Calculated properties

* m-hafnium dioxide, Nb_Hf–Si_Hf pair, charge 0, spin 1/2, about C1 symmetry, nucleus: Hf with 7 O at 2.05 to 2.25 Å, 3.42 Å from the atom with the most spin: DD-PBE0 on HSE06 geometries (remark: hardly checked against measurements for such a metal; the isotropic part lacks core polarization) A_iso(¹⁷⁷Hf) 12.6 MHz, ¹⁷⁷Hf anisotropic hyperfine parameter b (A∥ = a + 2b) -0.28 MHz